Computed values

| crystal | system | method | remark | segregation energy from the film's middle (negative if favorable) [eV per La] |
|---|---|---|---|---|
| free-standing (101) slab of tetragonal (P42/nmc) Hf0.5Zr0.5O2 with 6 cation layers | indexed on a 3.6 × 3.6 × 5.2 Å cell, Hf and Zr in alternate planes, bare, doped with 1 La for Hf and 1 F for O per 45 Å² cell, dopants in the second cation layer | LDA on r2SCAN+rVV10 geometries | the same calculation in r2SCAN+rVV10 missed its lab check; includes a move of the F to the surface; the doped film is only metastable with the dopants in the middle | -0.278 |